Within DFT-r2SCAN, an O atom (bonded to 3 In and 1 Zn; 3.13 Å from the defect) at an O vacancy with one H 2.9 Å away (charge -1; as H on metal; the missing O was bonded to 2 In, 1 Ga and 1 Zn; the metals nearest to the vacant site are In at 1.4 Å, Ga at 1.7 Å, In at 2.5 Å, Zn at 2.5 Å and In at 3.6 Å) in amorphous mixed oxide of indium, gallium and zinc in the atomic proportions 3:1:1 (remark: not checked against measurements; a learned potential made the glass; metals trap two of the electrons, and in HSE06 such forms are almost never as stable as charge +1; without the cell's charged background, about 0.2 eV higher per unit of positive charge; with the core hole its sign may differ) is found to have an initial-state O 1s core-level binding energy shift relative to the O average in the defect-free film of 0.03 eV and a ΔE_B(O 1s, initial state) with respect to the same site in the defect-free cell of 0.01 eV.
Within r2SCAN+rVV10, wurtzite AlN with Li on 12.5% of the cation sites and Ta on 12.5% of the cation sites (stress-free, one quasi-random Al36Li6Ta6N48 cell, lowest unconstrained path found for polarization reversal in 48 formula units) is found to have a cell volume per cation at the saddle point of 21.60 Å³, a c/a at the transition state of 1.519 and a calculated E_g (at the transition state) of 0.44 eV.
amorphous gallium zinc oxide (Ga:Zn = 5:1 in atomic ratio) with interstitial oxygen (at a site where it rests at charge 0 as a peroxide ion, with O bonded to Ga at 1.90 Å, Ga at 2.23 Å, Zn at 2.36 Å, and O bonded to Ga at 1.96 Å, Ga at 2.08 Å) was studied in HISS (remark: a learned potential made the glass; not checked against measurements, and a related check on crystals missed; a single hole may be bound too weakly; one site in one model; a lower form exists), where its (−1/−2) double acceptor level below the conduction band equals 2.69 eV and its (−1/−2) double acceptor level above the valence band equals 1.94 eV.
A surface Si atom (bonded to 2 Cl, and to 2 F of the adsorbate; 2.4 Å above the adsorbate-free surface's top heavy atom) beside reacted ClF3 (split into Cl (on Si), 2 × F (on Si) and Cl2FSi (with Cl2Si from the slab, with no bond to the surface)) on chlorine-terminated silicon (111) with one chlorine atom on each outermost silicon atom (surface coverage 0.87 nm⁻²) was studied in r2SCAN on r2SCAN+rVV10 geometries (remark: other products may be lower), where its Bader effective charge of silicon in the ground state equals 3.11 e and its Bader charge of Si with the core hole (hole charge included) equals 3.00 e.
Within DFT (LDA), rutile TiO2 with 3 V for Ti and 1 Li for Ti in 16 formula units (lowest arrangement found, stress-free, space group Cm, the ideal rutile cell's axes a ≤ b, single domain at 0 K and fixed strain) (remark: the same calculation in r2SCAN+rVV10 missed its lab check; functionals disagree on whether it's polar; the cell is polar, so this may be a frozen ferroelectric's response; undoped rutile TiO2 comes out much too soft) is found to have a c-axis relative permittivity between −1 and +1 MV/cm of 153, an induced polarization at 1 MV/cm in the stiffer direction along the c axis of 11.34 μC/cm2, a dielectric energy density at 1 MV/cm along the stiffer of the ±c directions of 5.31 J/cm³, a P(1 MV/cm) − P(0) along c in the softer sense of 15.54 μC/cm2 and an ESD at 1 MV/cm (along c, softer polarity) of 7.93 J/cm³.
Within DFT-r2SCAN, an Ir_Ti center in rhombohedral barium titanate is found to have a shortest Ir–O separation, defect charge +2 of 1.93 Å, a Δr(Ir) from the lattice site, q = +2 of 0.13 Å, a shortest Ir–O separation, defect charge +1 of 1.91 Å, a Δr(Ir) from the lattice site, q = +1 of 0.14 Å, a shortest Ir–O separation, defect charge 0 of 2.00 Å and a Δr(Ir) from the lattice site, q = 0 of 0.12 Å.
A Co_Hf center in o-hafnium oxide in Pca21 was studied in DFT-r2SCAN, where its no. of unpaired e⁻ (charge +2) equals 1, its no. of unpaired e⁻ (charge +1) equals 2, its no. of unpaired e⁻ (charge -1) equals 4, its no. of unpaired e⁻ (charge -2) equals 3, its no. of unpaired e⁻ (charge -3) equals 2 and its no. of unpaired e⁻ (charge -5) equals 0.0.
a regular O atom (as a self-trapping site) near the interface of amorphous HfO2 on amorphous In3GaZn2O8 (1.3 Å deep in the a-In3GaZn2O8 layer measured from interface 1, bonded to 1 Hf and 2 In) was studied in DFT-HSE06 (remark: one site in one model; the glass itself may hold the carrier; this method missed its lab check; includes rebonding), where its mass-weighted structural difference between the equilibrium geometries in charge states +2 and 0 equals 8.9 amu^½ Å.
Within DFT-HSE06, the Si_B–O_N center in cubic boron nitride (charge +1, spin 1/2, about Cs symmetry, nucleus: O with 2 B at 1.51 Å and 1 Si at 1.66 Å, part of the defect, 2.09 Å from the atom with the most spin) (remark: this charge is never the stable one) is found to have a principal component of A(¹⁷O) with the smallest absolute value of -245 MHz, an intermediate-magnitude principal value of the ¹⁷O hyperfine tensor of -246 MHz, a ¹⁷O principal hyperfine coupling constant (largest in magnitude) of -296 MHz and an A_iso^core(¹⁷O) of 9.05 MHz.
A C atom (in CH3O; bonded to 3 H and O) of the adsorbed product of the step MeOH → OMe* + H* (MeOH dissociates at a bond to H) on pristine GaAs (110) facet (surface coverage 0.74 nm⁻²) was studied in PBEsol ΔSCF on r2SCAN+rVV10 geometries (remark: not checked against measurements; the product may have lower forms), where its BE(C 1s) − BE(1s of C bonded to 3 H and O in gaseous MeOH) equals -2.11 eV.
Within r2SCAN + transition-state theory, Cl on O's site in amorphous In-Ga-Zn oxide (In:Ga:Zn = 1:3:2) (mean over sites) (remark: a learned potential made the glass; not checked against measurements; a lower hop is often missed; one hop doesn't show how mobile it is) is found to have a lg of the lowest-barrier Cl migration-hop rate in s⁻¹, charge +1, at 100 °C of -5.4, a lg of the lowest-barrier Cl migration-hop rate in s⁻¹, charge +1, at 250 °C of -0.1 and a lg of the lowest-barrier Cl migration-hop rate in s⁻¹, charge +1, at 400 °C of 2.8.
Within DFT-HSE06, H interstitial in 4:1:1 (In:Sn:Zn) amorphous In-Sn-Zn oxide (realization no. 6 of the 150-atom cell, electron chemical potential at the CBM, atomic reference ½H2) (remark: a learned potential made the glass; not checked against measurements) is found to have a lowest defect formation energy over all sites, charge state +1 of -1.63 eV, an energy of formation at the most favourable site (charge -1, only the hydride included at -1) of 1.41 eV and a minimum formation energy across sites in the -1 charge state (O–H configuration with two electrons trapped nearby) of 0.38 eV.